[ωB97M-V//ωB97X-D3(BJ)] gaseous ReO3Br, name: bromotrioxorhenium (remark: not checked against measurements): vertical IE = 11.94 eV, adiabatic ionisation potential (AIP) = 11.82 eV, adiabatic EA = 2.13 eV
[CCSD(T)//ωB97X-D3(BJ)] the gas-phase dissociation CH2SH → CH2 + SH, parent molecule: sulfanylmethyl radical (remark: not checked against measurements): bond strength (BDE, 0 K) = 3.77 eV
[PBE0-D3(BJ)//ωB97X-D3(BJ)] gas-phase DEA reaction TaH2Cl3 + e⁻ → TaH2Cl2⁻ + Cl (remark: not checked against measurements): thermochemical threshold at 0 K = 2.81 eV
[DFT (r2SCAN)] α-Al2O3 (space group R-3c), C_O–H_i center, charge -1, C1 symmetry, local vibrational mode: the 4th highest of 4, an asymmetric Al-C-Al stretch (remark: may lie within the host's longitudinal optical band): proportion of the vibrational mode's kinetic energy localised on the carbon of the defect = 0.54, proportion of the vibrational mode's kinetic energy localised on the hydrogen of the defect = 0.12, normalized kinetic energy distribution (KED) weight in the mode for a neighboring Al atom 1.89 Å away from the defect's H = 0.05, polar angle θ of the displacement relative to c (defect C) = 69 deg
[harmonic transition-state theory on rev-vdW-DF2] the reaction CHCHC* → CHC* + CH* on Rh(211) (remark: this method missed its lab check on barriers): log10 of the forward rate constant in s⁻¹ at 200 °C = 0.7, log10 of the forward rate constant in s⁻¹ at 300 °C = 2.9, log10 of the forward rate constant in s⁻¹ at 400 °C = 4.4, log₁₀(k_−1/s⁻¹), reverse step, per site with θ = 1 for each reacting adsorbate, T = 300 °C = -1.4
[HSE06 on r2SCAN geometries] low-density a-InGaZnO4 (ρ = 5.24 g/cm³), Zn atom (bonded to 4 O at 1.86 to 2.38 Å), quenched structure 3, no defects (remark: such values missed their lab check; a learned potential made the glass): ⁶⁷Zn NQCC (C_Q) = 43.3 MHz
[r2SCAN+rVV10] free-standing (110) slab of tetragonal (P42/nmc) ZrO2 with 2 cation layers, indexed with a = 3.6 Å, b = 3.6 Å, c = 5.2 Å, no adsorbates, symmetry imposed (remark: not checked against measurements): bulk energy of the parent phase with respect to monoclinic P21/c bulk = 60.9 meV per cation
[PBE0-D3(BJ)//ωB97X-D3(BJ)] gas-phase dissociative ionization e⁻ + AlMe2(iBu) → AlMe(iBu) + CH3⁺ + 2 e⁻ (remark: not checked against measurements): thermochemical threshold at 0 K = 13.36 eV